Simulation summary

- Al$_{2}$Co in I4/mmm, no. 139: DFT-LDA formation enthalpy -0.47 eV/atom
- Na2ZnSnCl6 in R3: DFT (PBEsol) theoretical lowest direct bandgap 3.000 eV